1. hydroxylated α-cristobalite SiO₂(101) (single silanols, 4.9 OH/nm²), band of the Si-O stretch of OH bonded to Si (mixed with the bend of OH bonded to Si; motion of the slab's own bonds; the lower in wavenumber of 2 such; one mode per cell) at the reacting site after the step O-HfCl3* + iPrOH → O-HfCl2(OiPr)* + HCl (earlier: HfCl4 binds at O-H and loses Cl as HCl), cell area 1.6 nm²: r2SCAN+rVV10 (remark: such values missed their lab check in r2SCAN+rVV10; the product may have lower forms) wave number (harmonic) 930 1/cm, harmonic frequency ω of the deuterated analog (D for H) 938 1/cm
2. aminated monoclinic HfO2(001), with 3.8 bridging NH2 and 3.8 bridging OH per nm², F atom (bonded to B) of intact adsorbed BF3, coverage 0.95 per nm²: HSE06 ΔSCF on r2SCAN+rVV10 geometries (remark: not checked against measurements; the surface is metastable, as it has a lower form) F 1s binding energy shift relative to F bonded to B in gas-phase BF₃ -4.40 eV